two-step Ru-on-Ru(0001) thermal ALD (step 1: Ru(C₆H₆)(η⁴-C(CH2)3), step 2: H₂), doses: 10 Pa for 2 s then 100 Pa for 10 s, with 5 s purges, tmm: trimethylenemethane
functional: a mean-field microkinetic model on r2SCAN+rVV10//rev-vdW-DF2 (worse than guessing on published processes)
remark: this model missed its lab check; the model has no sink for the precursor's carbon, so any that stays limits growth
minimum ALD-window substrate temperature (50–400 °C scanned): 325 °C

thermally activated ALD of molybdenum on Mo(110) with [Mo(η6-PhEt)2] in the first half-cycle and O₂ in the second, doses: 10 Pa for 2 s then 100 Pa for 10 s, with 5 s purges, PhEt: ethylbenzene
functional: a mean-field microkinetic model on rev-vdW-DF2 (worse than guessing on published processes)
remark: this model missed its lab check; the model has no sink for the precursor's carbon, so any that stays limits growth; saturation is unsure, as dense layers rebuild the surface; rests on which adsorbates are assumed to crowd each other; the precursor may go on decomposing, so the real window may end far lower; the film may be impure
minimum ALD-window substrate temperature (50–400 °C scanned): 375 °C

thermal ALD of Rh on Rh(111) from Rh(CH2CHCH2)3, then CH3CH2I, then H2, doses: 10 Pa for 2 s then 100 Pa for 10 s then 100 Pa for 10 s, with 5 s purges
functional: a mean-field microkinetic model on r2SCAN+rVV10//rev-vdW-DF2 (worse than guessing on published processes)
remark: this model missed its lab check; the model has no sink for the precursor's carbon, so any that stays limits growth; the slab's lower magnetic state isn't used
minimum ALD-window substrate temperature (50–400 °C scanned): 50 °C

thermal ALD of iridium on Ir(111) from (ethylcyclopentadienyl)(1,5-cyclooctadiene)iridium with consecutive O₂ and CH₃OH pulses, doses: 10 Pa for 2 s then 100 Pa for 10 s then 100 Pa for 10 s, with 5 s purges, cod: 1,5-cyclooctadiene
functional: a mean-field microkinetic model on rev-vdW-DF2 (worse than guessing on published processes)
remark: this model missed its lab check; the model has no sink for the precursor's carbon, so any that stays limits growth; rests on which adsorbates are assumed to crowd each other; the precursor may go on decomposing, so the real window may end far lower; the film may be impure
minimum ALD-window substrate temperature (50–400 °C scanned): 300 °C